DFT results

| formula | space group | functional | result |
|---|---|---|---|
| Ga2TeSSe | Cc | LC-ωPBE | compression modulus 30 GPa |
| TlHCl | I4/mmm | GGA-PBEsol | effective mass of electrons 0.56 m_e |